LDA gives a sheet of Sn$_2$SiGeSe$_6$S$_2$ (remark: doubtful: it includes the strain energy of another functional's geometry) an energy of mixing from Sn2SiGeSe8 and Sn2SiGeS8 as such sheets of 3.846 meV/atom.